When Ta2AlC(0001) [P63/mmc] on top of CaCN2(11-20) [R-3m], fit 3 is calculated with r²SCAN+rVV10 with HSE06 band edges (remark: this method failed a lab check: a barrier's change between two metals on one substrate), the φBn is 2.03 eV and the φBp is 2.82 eV.
When SnTe(100) [Fm-3m]/GeAsSe(001) [Pnna] is calculated with r²SCAN+rVV10, the work of separation is 0.295 J/m^2, the shortest nearest-neighbor distance across the interface is 3.48 Å and the interfacial dipole energy is -0.0354 eV.
We ran DFT (r2SCAN) on UNiAs2 (P4/nmm) and found that its first-step mass gain due to Mg uptake is 4.1 %.
When SnLiS2 (R-3m) is calculated with DFT (r2SCAN), the modulus of rigidity is 32 GPa and the elastic modulus (E) is 79 GPa.